First-principles data

compound, space group, system, theory, remark, substitution energy E_sub [eV]
Si2CGe, "R3m, no. 160", "Al replacing Si (3-fold site), 1 of 14 replaced", GGA-PBE, doubtful, -1.71
Al2Ga2P3Sb, "R3m, no. 160", "As replacing Sb, 1 of 4 replaced", PBE+D3(BJ), doubtful: it includes the strain energy of another functional's geometry, -1.05
LaGaO3 (lanthanum gallate), "Imma, no. 74", "Ti replacing La, 1 of 6 replaced", GGA-PBEsol, -, 3.56
Ga4SeS3, P1, "Hg substituting for Ga (site 2 of 4), 1 in 16", MACE-MPA-0+D3(BJ) (machine-learned potential), -, 1.36